transition-state theory on rev-vdW-DF2//r²SCAN+rVV10 run on amorphous SiO2 with 4.1 OH/nm², reaction O-[C4H12NSi]* + Hf(MeCp)2Me(OMe) → O-Hf(MeCp)2(OMe)* + [C4H12NSi]Me (Hf(MeCp)2Me(OMe) = methoxo(methyl)bis(methylcyclopentadienyl)hafnium) at a full inhibitor layer of bis(dimethylamino)dimethylsilane (bound by SiMe2(NMe2)2 + H* → SiC4H12N* + C2H7N; 2.1 per nm²), less one molecule per cell,, 1.45 nm² cell, gas at 10 Pa (remark: not checked against measurements; a higher saddle may lie on the way; from a constrained structure, not a true saddle; one patch of a glass that a learned potential made; the reference layer relaxed to a lower form; the slab has a lower form; with estimated vibrations) finished: log10 of the rate constant of the reaction from the adsorbed state in s⁻¹ (250 °C) = -17.7
transition-state theory on rev-vdW-DF2//r²SCAN+rVV10 run on clean Ru(0001) surface, reaction AlCl3 → AlCl2* + Cl* at a full inhibitor layer of aniline (bound by aniline → C6H6N* + ½ H2; 1.9 per nm²), less one molecule per cell,, 1.57 nm² cell, gas at 10 Pa (remark: not checked against measurements; with estimated vibrations) finished: log10 of the rate constant of the reaction from the adsorbed state in s⁻¹ (250 °C) = 12.3
transition-state theory on rev-vdW-DF2//r²SCAN+rVV10 run on non-crystalline Si3N4 with 4.3 surface NH2 and 4.3 surface NH per square nanometer, reaction [C4H11N]* + HfCl4 → [C4H11N]·HfCl4 at a full inhibitor layer of butylamine (bound by BuNH2 → C4H11N*; 1.7 per nm²), less one molecule per cell,, 1.16 nm² cell, gas at 10 Pa (remark: not checked against measurements; its edge-sharing tetrahedra may be unusually reactive; one patch of a glass that a learned potential made; the reference layer relaxed to a lower form; the slab has a lower form; with estimated vibrations) finished: log10 of the rate constant of the reaction from the adsorbed state in s⁻¹ (250 °C) = -8.6
transition-state theory on rev-vdW-DF2//r²SCAN+rVV10 run on Cu2O(100) with 5.6 bridging OH per nm² (a model of copper's native oxide), reaction HfCl4 → HfCl3* + Cl* at a full inhibitor layer of butylphosphonic acid (bound by BuPO3H2 + OH* → PC4H10O3* + H2O; 5.6 per nm²), 1.43 nm² cell, gas at 10 Pa (remark: not checked against measurements; a surface atom is drawn up, over an unknown barrier; from a constrained structure, not a true saddle; with estimated vibrations) finished: log10 of the rate constant of the reaction from the adsorbed state in s⁻¹ (250 °C) = -46.8
transition-state theory on optB88-vdW//r²SCAN+rVV10 run on hydroxylated ZrO2(-111) in the monoclinic phase, with 4.5 bridging OH/nm², reaction O-[C3H9Si]* + HfCl4 → O-HfCl3* + [C3H9Si]Cl at a full inhibitor layer of (dimethylamino)trimethylsilane (bound by SiMe3(NMe2) + H* → SiC3H9* + C2H7N; 3.0 per nm²), less one molecule per cell,, 1.33 nm² cell, gas at 10 Pa (remark: not checked against measurements; with estimated vibrations) finished: log10 of the rate constant of the reaction from the adsorbed state in s⁻¹ (250 °C) = 1.1
transition-state theory on rev-vdW-DF2//r²SCAN+rVV10 run on amorphous Ta2O5 with 4.7 OH per nm², reaction MoCl5 → MoCl4* + Cl* at a full inhibitor layer of ethanol (bound by EtOH + OH* → C2H5O* + H2O; 4.7 per nm²), less one molecule per cell,, 1.27 nm² cell, gas at 10 Pa (remark: not checked against measurements; from a constrained structure, not a true saddle; one patch of a glass that a learned potential made; the slab has a lower form; with estimated vibrations) finished: log10 of the rate constant of the reaction from the adsorbed state in s⁻¹ (400 °C) = 4.1
transition-state theory on ωB97M-V//r²SCAN+rVV10 run on Cl-covered Si0.5Ge0.5(100)-(2×1) in which both atoms of every dimer carry one Cl each, reaction SiH3Me → SiH2Me* + H* (SiH3Me = methylsilane), 1.22 nm² cell, gas at 10 Pa (remark: r2SCAN+rVV10 missed its lab check on sticking probabilities; one random arrangement of the alloy; with estimated vibrations) finished: log10 of the rate constant of the reaction from the adsorbed state in s⁻¹ (250 °C) = -8.2
transition-state theory on rev-vdW-DF2//r²SCAN+rVV10 run on clean W(110) surface, reaction HfCp(NMe2)3 → C11H22HfN3* + H* (by C-H scission; HfCp(NMe2)3 = (cyclopentadienyl)tris(dimethylamido)hafnium) at a full inhibitor layer of hexanethiol (bound by HexSH → C6H13S* + ½ H2; 6.1 per nm²), 1.48 nm² cell, gas at 10 Pa (remark: not checked against measurements; from a constrained structure, not a true saddle; other bonds change too; the inhibitors move aside, over an unknown barrier; with estimated vibrations) finished: log10 of the rate constant of the reaction from the adsorbed state in s⁻¹ (250 °C) = -106.8
transition-state theory on rev-vdW-DF2//r²SCAN+rVV10 run on amorphous HfO2 with 6.7 OH/nm², reaction O-H* + MoCl5 → O-MoCl4* + HCl at a full inhibitor layer of butanethiol (bound by BuSH + OH* → C4H9S* + H2O; 3.3 per nm²), 1.19 nm² cell, gas at 10 Pa (remark: not checked against measurements; from a constrained structure, not a true saddle; one patch of a glass that a learned potential made; the products lie above the transition state; with estimated vibrations) finished: log10 of the rate constant of the reaction from the adsorbed state in s⁻¹ (400 °C) = 1.4
transition-state theory on rev-vdW-DF2//r²SCAN+rVV10 run on bare Mo(110), reaction MeSH → CH3S* + H* (by C-H scission; MeSH = methanethiol), 1.12 nm² cell, gas at 10 Pa (remark: this method missed its lab check on sticking probabilities; with estimated vibrations) finished: log10 of the rate constant of the reaction from the adsorbed state in s⁻¹ (250 °C) = 7.4
transition-state theory on HSE06-D3(BJ)//r²SCAN+rVV10 run on amorphous Al2O3 with 7.2 OH per nm², reaction O-H* + MoCl5 → O-MoCl4* + HCl at a full inhibitor layer of benzenethiol (bound by PhSH + OH* → C6H5S* + H2O; 2.7 per nm²), less one molecule per cell,, 1.11 nm² cell, gas at 10 Pa (remark: not checked against measurements; its electronic state is in doubt; one patch of a glass that a learned potential made; the slab has a lower form; with estimated vibrations) finished: log10 of the rate constant of the reaction from the adsorbed state in s⁻¹ (400 °C) = 1.5
transition-state theory on HSE06-D3(BJ)//r²SCAN+rVV10 run on amorphous TiO2 surface of 4.1 OH/nm² carrying the O-MoO2Cl* product of the MoO2Cl2 step O-H* + MoO2Cl2 → O-MoO2Cl* + HCl, reaction MoO2Cl* + H2 → MoHOCl(OH)*, 1.46 nm² cell, gas at 10 Pa (remark: not checked against measurements; one patch of a glass that a learned potential made; the precursor's own reaction is doubtful; with estimated vibrations) finished: log10 of the rate constant of the reaction from the adsorbed state in s⁻¹ (250 °C) = -6.4
transition-state theory on optB88-vdW//r²SCAN+rVV10 run on amorphous MoO3 with 4.1 OH/nm² (model of the native oxide on Mo), reaction O-H* + HfCp2Me2 → O-Hf(C5H5)Me2* + CpH (HfCp2Me2 = bis(cyclopentadienyl)dimethylhafnium), 1.46 nm² cell, gas at 10 Pa (remark: r2SCAN+rVV10 missed its lab check on sticking probabilities; an upper limit; from a constrained structure, not a true saddle; one patch of a glass that a learned potential made; with estimated vibrations) finished: log10 of the rate constant of the reaction from the adsorbed state in s⁻¹ (250 °C) = 3.7
transition-state theory on rev-vdW-DF2//r²SCAN+rVV10 run on clean Cu(111) surface, reaction AlMe2(OiPr) → AlMe(OiPr)* + Me* (AlMe2(OiPr) = isopropoxodimethylaluminium), 0.88 nm² cell, gas at 10 Pa (remark: this method missed its lab check on sticking probabilities) finished: log10 of the rate constant of the reaction from the adsorbed state in s⁻¹ (250 °C) = 8.7
transition-state theory on HSE06-D3(BJ)//r²SCAN+rVV10 run on native cobalt oxide, modelled as wurtzite CoO(0001) with 5.7 bridging OH/nm², reaction O-H* + Ru(EtCp)2 → O-Ru(EtCp)* + EtCpH (Ru(EtCp)2 = bis(ethylcyclopentadienyl)ruthenium) at a full inhibitor layer of butanethiol (bound by BuSH + OH* → C4H9S* + H2O; 5.7 per nm²), less one molecule per cell,, 1.40 nm² cell, gas at 10 Pa (remark: not checked against measurements; a structure isn't fully relaxed; from a constrained structure, not a true saddle; with estimated vibrations) finished: log10 of the rate constant of the reaction from the adsorbed state in s⁻¹ (250 °C) = -52.5
transition-state theory on rev-vdW-DF2//r²SCAN+rVV10 run on pristine TiN(100), reaction [C4H9S]* + SiH2I2 → I* + [C4H9S]SiH2I* at a full inhibitor layer of butanethiol (bound by BuSH → C4H9S* + ½ H2; 5.6 per nm²), less one molecule per cell,, 1.78 nm² cell, gas at 10 Pa (remark: not checked against measurements; other bonds change too; the reference layer relaxed to a lower form; with estimated vibrations) finished: log10 of the rate constant of the reaction from the adsorbed state in s⁻¹ (400 °C) = 3.0